First-principles data

We ran DFT-r2SCAN on cubic SrAuBi(110) [#216] (12.5 Å film) and found that its calculated E_g^dir is 0.318 eV.